Within r²SCAN, PbHgF4 (lead mercury fluoride) (space group P4/mmm) is found to have a crystallographic density D_x of 8.57 g/cc, a signed distance to the hull of all other phases (positive above) of -2 meV/atom and a cohesion energy of 3.22 eV/atom.
Ca2Fe3O7 (calcium iron oxide) (space group C2/m) was studied in r2SCAN+U, where its crystallographic density D_x equals 4.65 g/cc, its signed distance to the hull of all other phases (positive above) equals 59 meV/atom and its DOS(E_F) equals 0.07 per eV per atom.
CuHfTa2S6 (space group P63/mcm) was studied in r2SCAN+rVV10, where its crystallographic density D_x equals 7.41 g/cc, its signed distance to the hull of all other phases (positive above) equals 102 meV/atom, its cohesion energy equals 5.80 eV/atom and its DOS(E_F) equals 0.57 per eV per atom.
Within r²SCAN, CsCl-type LaHg (space group Pm-3m) is found to have a crystallographic density D_x of 9.53 g/cc, a signed distance to the hull of all other phases (positive above) of -36 meV/atom, a cohesion energy of 2.78 eV/atom and a DOS(E_F) of 1.06 per eV per atom.
tungsten dioxydibromide (WO2Br2) (space group Cc) was studied in vdW-DF3-opt2, where its crystallographic density D_x equals 5.60 g/cc and its signed distance to the hull of all other phases (positive above) equals -27 meV/atom.
Within r2SCAN+U, Lu2NiMnO6 (lutetium nickel manganese oxide) (space group P2_1/c) is found to have a crystallographic density D_x of 8.83 g/cc and a signed distance to the hull of all other phases (positive above) of -13 meV/atom.
rutile-type manganese(II) fluoride was studied in GGA-PBE, where its crystallographic density D_x equals 3.81 g/cc and its cohesion energy equals 4.41 eV/atom. In the lab, it shows a density of 3.98 g/cm³ (single crystal) and a cohesive energy of 294 kcal/mol (total bonding energy per mole of formula units).
Eu2MgF6 (europium magnesium fluoride) (space group P-3) was studied in r²SCAN, where its crystallographic density D_x equals 6.33 g/cc, its signed distance to the hull of all other phases (positive above) equals 27 meV/atom and its cohesion energy equals 5.24 eV/atom.
LiMnAs (space group Pnma) was studied in r2SCAN+rVV10, where its crystallographic density D_x equals 4.48 g/cc, its signed distance to the hull of all other phases (positive above) equals 26 meV/atom and its cohesion energy equals 3.39 eV/atom. Experimentally, LiMnAs (LiMnP type, P4/nmm) has a density of 4.02 g/cm³ (measured density).
Within r2SCAN+rVV10, TaF5 (space group I4/mmm) is found to have a crystallographic density D_x of 5.16 g/cc and a cohesion energy of 5.51 eV/atom. When TaF5 (monoclinic, C2/m) is measured, the density is 5 g/cm³ (298 K).
Within r2SCAN+D4, As3S6Br (space group P1) is found to have a crystallographic density D_x of 2.93 g/cc and a signed distance to the hull of all other phases (positive above) of 111 meV/atom.
Within r2SCAN+U, Cs2MoBr6 (cesium molybdenum bromide) (space group Fm-3m) is found to have a crystallographic density D_x of 4.34 g/cc and a signed distance to the hull of all other phases (positive above) of 5 meV/atom.
Within r²SCAN, the Ti-Mn-Fe compound Ti2MnFe (space group Fm-3m) is found to have a crystallographic density D_x of 6.09 g/cc, a cohesion energy of 4.47 eV/atom and a DOS(E_F) of 1.01 per eV per atom.
Li4Lu3YO8 (lithium lutetium yttrium oxide) (space group P-4m2) was studied in r²SCAN, where its crystallographic density D_x equals 6.64 g/cc, its signed distance to the hull of all other phases (positive above) equals 13 meV/atom and its cohesion energy equals 6.05 eV/atom.
Within r²SCAN, K3ErO3 (potassium erbium oxide) (space group C2/m) is found to have a crystallographic density D_x of 3.75 g/cc and a signed distance to the hull of all other phases (positive above) of 101 meV/atom.
Sr3MnS5 (space group P63/m) was studied in r²SCAN, where its crystallographic density D_x equals 3.87 g/cc, its signed distance to the hull of all other phases (positive above) equals 113 meV/atom and its cohesion energy equals 4.39 eV/atom.